β-Ge3N4 [P63/m] / HSE / mean atomic volume: 12 Å³ per atom
Bi2Ti(321) [I4/mcm] / r²SCAN / surface energy per unit area: 0.7 J m-2